* ordered Hf0.5Zr0.5O2 (#7), pair made of C incorporated on the O sublattice and Sr incorporated on the Hf sublattice, polar orthorhombic phase, Hf and Zr in alternate (001) planes, charge 0, on the O site with 2 Zr at 2.04 to 2.16 Å and 1 Hf at 2.13 Å, atom: Sr with 7 O at 2.26 to 2.87 Å, part of the defect: DFT (r2SCAN) Bader charge of Sr (ground state) 1.59 e